Calculated properties

Rb$_2$CdZn$_2$GeTe$_6$ (P2$_1$2$_1$2$_1$, #19) / r²SCAN / rigidity modulus: 12 GPa / Young's modulus (Y): 32 GPa
TcAlSi (technetium aluminum silicide) (P4/nmm, #129) / HSE / minimum vertical separation between the two lowest conduction bands near the CBM (HSE06, up to 5 eV): 1.45 eV